Calculations on fluorine trapped by the tantalum vacancy in Ta2C (#164) (F next to 3 Ta, including the vacancy's formation, F taken from F2 gas, removed Ta referred to the pure element) with r²SCAN+rVV10 on rescaled r²SCAN geometries (remark: not checked against measurements) yield a solution energy without ZPE correction of 1.63 eV and a dissolution energy with r2SCAN zero-point correction of 1.66 eV.
With r²SCAN+rVV10, we obtain for anatase TiO2 with 1 Gd for Ti and 1 Ta for Ti in 16 formula units (lowest arrangement found, stress-free, space group P1) (remark: not checked against measurements; 4f levels left out) an O contribution to the valence band maximum of 0.96 and a Ti character of the CBM of 0.95.
Calculations on an O atom (bonded to 4 In; to 3 In without the defect; 3.58 Å from the defect) at an O vacancy (charge +2; the missing O was bonded to 2 In, 1 Ga and 1 Zn; nearest metals Ga at 2.0 Å, In at 2.1 Å, Zn at 2.2 Å, In at 2.2 Å and In at 3.4 Å) in amorphous 3:2:1 indium-gallium-zinc oxide with r²SCAN (remark: such values missed their lab check; a learned potential made the glass) yield a C_Q(¹⁷O) of 2.04 MHz and an asymmetry parameter η of the electric field gradient tensor of 0.78.
Calculations on substitutional boron on the silicon site in the vicinity of the polar-face 4H-SiC/SiO2 interface (3.7 Å into the 4H-SiC from interface 1, the Si face, (0001), of 4H-SiC against SiO2) with r²SCAN (remark: one site in one model; the same calculation in HSE06 missed its lab check) yield a thermodynamic transition level ε(0/-1) relative to the 4H-SiC valence band maximum of 0.09 eV.